SrBe2PAs (I4mm) by SevenNet-0 (machine-learned potential) -> energy of formation -0.69 eV/atom
NbRuMo2 (F-43m, no. 216) by DFT (LDA) -> volume 15.1 Å³/atom